DFT results

According to PW91, an As-on-Si substitution (next to 1 Mo, 5 Si and 4 W) in W3MoSi8 in #65 (1/24 substitution) (remark: doubtful: it includes the strain energy of another functional's geometry) has a substitutional energy of 1.18 eV.
At the optB88-vdW level, a Sn-on-Si substitution in PdSi in #198 (1/16 substitution) (remark: doubtful: it includes the strain energy of another functional's geometry) shows a substitutional energy of 0.18 eV.
According to DFT (LDA), an As-on-Ge substitution in GeSi7 in #6 (1/4 substitution) (remark: doubtful: it includes the strain energy of another functional's geometry) has a substitutional energy of 0.45 eV.
According to SevenNet-0 (machine-learned potential), an O-on-C substitution (site 1 of 2) in Ta6AlSiC4 in #187 (1/16 substitution) has a substitutional energy of -1.42 eV.
At the DFT (LDA) level, an Al-on-Mo substitution in WMoO2S2 in #187 (biaxially strained by -1% in the ordered crystal's own (0001) plane, 1 out of 4) (remark: doubtful: it includes the strain energy of another functional's geometry) shows a substitutional energy of 1.01 eV.
According to MACE-MPA-0 (machine-learned potential), a Zn-on-Li substitution (9-fold site) in Na3As-type Li3P (1-in-54 doping, with +2% equibiaxial strain parallel to (0001)) has a substitutional energy of 0.37 eV.
According to DFT (LDA), a Cd-on-Na substitution in NaSn5 in #113 (1/4 substitution) (remark: doubtful: it includes the strain energy of another functional's geometry) has a substitutional energy of 1.32 eV.
At the DFT-r2SCAN level, a Ga-on-Al substitution in RbKAl2F8 in #65 (1/4 substitution) (remark: doubtful: it includes the strain energy of another functional's geometry) shows a substitutional energy of 3.89 eV.
At the DFT-PBE level, a Pb-on-In substitution in InGaAl2N4 in #111 (1/4 substitution) shows a substitutional energy of 2.77 eV.
At the DFT (LDA) level, a Hg-on-Al substitution in CuAlTe2 in #122 (1/8 substitution) (remark: doubtful: it includes the strain energy of another functional's geometry) shows a substitutional energy of 1.00 eV.
According to vdW-DF-cx, an As-on-Si substitution (site 4 of 5) in Sn5Ge2Si5 in #25 (1/10 substitution) (remark: doubtful: it includes the strain energy of another functional's geometry) has a substitutional energy of 0.16 eV.
According to PW91, a Pb-on-In substitution in half-Heusler LiInSn (1/8 substitution) (remark: doubtful: it includes the strain energy of another functional's geometry) has a substitutional energy of 0.60 eV.
At the PBE+D3 level, Cl substituting for Te (site 2 of 6) in BiSb2Te3 in P3m1 (1 in 18) (remark: doubtful: it includes the strain energy of another functional's geometry) shows a substitutional energy of -0.48 eV.
According to PET-MAD-S 1.6 (machine-learned potential), Ge substituting for As in SrAg4AsSb in R3m (1 in 4) has a substitutional energy of 0.65 eV.
At the DFT-r2SCAN level, a Si-on-Sb substitution in B2AsSb in #160 (1/7 substitution) (remark: doubtful: it includes the strain energy of another functional's geometry) shows a substitutional energy of -0.56 eV.
According to DFT-PBE, Te substituting for I in a sheet of YCI (1 in 8) has a substitutional energy of 1.10 eV.